Computed values

When neutral V(Ca) in rock-salt calcium monotelluride [Fm-3m, #225] (32-atom simulation cell) is calculated with revPBE+D3(BJ) (remark: doubtful), the total spin moment m_s of the cell is 0.237 μB and the max. atomic spin moment m_s is 0.030 μB.